LAK on r²SCAN geometries predicts that a Zn atom (bonded to 5 O; 3.46 Å from the defect) at an O vacancy holding one H (charge +1; as H on metal; the missing O was bonded to 3 In; nearest metals In at 2.1 Å, In at 2.2 Å, In at 2.6 Å, Zn at 3.3 Å and Zn at 3.5 Å) in amorphous indium gallium zinc oxide with an atomic ratio of In:Ga:Zn = 3:1:2 (remark: such values missed their lab check; a learned potential made the glass) has a ⁶⁷Zn NMR quadrupolar coupling parameter C_Q of 6.7 MHz.
r²SCAN+rVV10 predicts that the reaction [C5H14NSi]* + HfCl4 → Cl* + [C5H14NSi]HfCl3* at a full inhibitor layer of (dimethylamino)trimethylsilane (bound by SiMe3(NMe2) → SiC5H14N* + ½ H2; 1.8 per nm²) on clean Pt(111) (1.67 nm² periodic slab model) has a transition-state Bader charge of the reacting Pt atom of 0.10 e, a transition-state Bader charge of the reacting N atom of -1.47 e, a transition-state Bader charge of the reacting Hf atom of 2.34 e and a transition-state Bader charge of the reacting Cl atom of -0.47 e.
r²SCAN on HSE06 geometries gives Va_N–Hᵢ in aluminum nitride (AlN) (charge -1, spin 1/2, about C1 symmetry, nucleus: Al with 3 N at 1.90 to 1.94 Å, 3.07 Å from the atom with the most spin) (remark: the isotropic part lacks core polarization) a ²⁷Al isotropic hyperfine coupling constant of 195 MHz and a ²⁷Al anisotropic hyperfine constant b (A∥ = a + 2b) of 16.7 MHz.
PBEsol ΔSCF on r²SCAN+rVV10 geometries predicts that a surface Ru atom (bonded to H, 6 Al and 4 Ru; 0.1 Å above the adsorbate-free surface's top heavy atom; one of 2 alike) beside reacted BuSH (split into C4H9S (on Ru) and H (on Ru)) on RuAl(110) (clean surface) (adsorbed at an areal density of 1.00/nm²) (remark: its lab check passed, but had no case like this; its calibration, in a metal, may not carry over; other products may be lower) has a BE(Ru 3d5/2) relative to the Fermi edge with single-line experimental calibration of 278.62 eV.
r²SCAN+rVV10 predicts that the reaction O-H* + O-SiHCl2* → (O)2SiHCl* + HCl (later ligand exchange; following O-H* + SiHCl3 → O-SiHCl2* + HCl; the grafted Si is bonded to one O of the surface) on amorphous SiO₂ with 4.1 OH groups per square nanometer (1.45 nm² simulation cell) (remark: not checked against measurements; one patch of a glass that a learned potential made) has a reaction energy to the separated products of 0.32 eV, an E_rxn, adsorbed final state, no desorption of -0.06 eV and an energy needed to release the adsorbed product into the gas phase of 0.38 eV.
ωB97X-D3(BJ) gives an intermediate of the gas-phase ligand exchange TiI4 + Al(CH3)2Cl → TiClI3 + Al(CH3)2I (singlet, with both the old and the new bonds) a molar entropy at 298 K and 1 bar referenced to the isolated reactants of -161.9 J/(mol K) and a Σq_Hirshfeld (atoms of reactant 1) of 0.05 e.
ωB97M-V//ωB97X-D3(BJ) predicts that the dissociation of gas-phase As(OH)⁻ into As and OH⁻ (remark: not checked against measurements) has an energy of dissociation at 0 K of 2.33 eV.
optB88-vdW//rev-vdW-DF2 gives the reaction AlCpCl* → AlCl* + (Cp)* on Al-terminated Al3Ta(110) (remark: this method puts whole depositions too far uphill) an energy of reaction with all species adsorbed separately of 0.47 eV.
r²SCAN+rVV10 gives t-ZrO₂ (P42/nmc) (-1% biaxial strain relative to the polar phase's (111) plane, lowest-energy orientation for this phase) (remark: this method missed its lab check) a mean static k value at fixed strain of 49.6, an out-of-plane static permittivity at fixed strain, fourfold axis about 55° from the film normal of 63.1, a minimum principal value of the static relative permittivity tensor at fixed strain of 18.2, an intermediate principal static κ at fixed strain of 47.3 and a largest eigenvalue of the static dielectric tensor at fixed strain of 83.4.
r2SCAN predicts that an H atom (of a hydroxyl; nearest O at 0.995 and 1.77 Å; its O has Ga at 1.89 Å (which has 5 O), Zn at 1.93 Å (4 O)) at interstitial H (charge +1; as a hydroxyl; nearest metals Ga at 2.3 Å, Zn at 2.4 Å, Ga at 2.8 Å, In at 3.1 Å and Zn at 3.2 Å) in amorphous In-Ga-Zn oxide (In:Ga:Zn = 4:2:3) (remark: such values missed their lab check, which had only other elements; a learned potential made the glass) has a nuclear quadrupole coupling constant C_Q of ²H of 0.208 MHz and an EFG tensor asymmetry of 0.06.
harmonic transition-state theory on r²SCAN+rVV10//rev-vdW-DF2 gives CH₃CH* → CH₃* + CH* on Si-terminated NiSi₂(111) (remark: the same calculation in rev-vdW-DF2 missed its lab check on barriers) a log10(kf/s⁻¹) at 200 °C of -9.6, a log10(kf/s⁻¹) at 300 °C of -5.6, a log10(kf/s⁻¹) at 400 °C of -2.8 and a log10 of the reverse rate constant in s⁻¹ at 300 °C, per site at unit coverages of -7.0.
r²SCAN+rVV10 gives wz-AlN with a cation-site Sc concentration of 41.7% (biaxially strained (+1%) (0001) film, single Al₂₈Sc₂₀N₄₈ SQS, coherent polarization reversal through the layered hexagonal phase) a volume per cation site (TS) of 21.48 Å3, a c/a ratio in the transition-state geometry of 1.330 and a calculated Eg (at the transition state) of 1.54 eV.